Simulation summary

When a substitutional Pb impurity at the Ga site in SrAg3Ga2 (P6/mmm, No. 191) (1 in 12) is calculated with HSE06, the substitution energy is 0.5 eV. We ran r²SCAN on a substitutional As impurity at the Bi site in Ti4C3Bi (P6_3/mmc, No. 194) (25% As) and found that its density of states within about 0.4 eV of the Fermi level is 0.429 states/eV per atom. When a (100) slab of Pb2SSe (Pmn2_1, No. 31) (8.6 Å film) is calculated with WC (remark: doubtful: it includes the strain energy of another functional's geometry), the surface energy is 0.3 J/m². When CaNd2Ni4Ga2 (C2/m, No. 12) is calculated with GGA-PBEsol, the density is 7.223 g/cm³, the mean distance to the nearest neighbour is 2.533 Å, the lattice constant a is 9.958 Å, the lattice constant b is 4.114 Å, the lattice constant c is 7.983 Å and the β of the conventional cell is 98.83 °. When a (010) slab of calcium metaniobate (C2/m, No. 12) (7.6 Å film) is calculated with HSE12s, the theoretical smallest direct gap is 5.501 eV. When a (110) slab of TiNb2Mo (Fm-3m, No. 225) (6.8 Å film) is calculated with optB88-vdW, the density of states within about 0.2 eV of the Fermi level is 1.456 states/eV per atom. When a (100) slab of K3InBr4 (I4/mmm, No. 139) (9.8 Å film) is calculated with r²SCAN, the theoretical smallest direct gap is 2.957 eV. We ran GGA-PBEsol on I substituting for Se in MgHgZn2Se4 (I-42m) (1 in 16) and found that its substitution energy is 1.0 eV.